Simulation summary

Crystal; Space group; Case; Functional; Largest spin moment on one atom [μB]
Bi2O2Se; I4/mmm, #139; N-for-O substitution, 1 in every 10 substituted; DFT-PBEsol; 0.174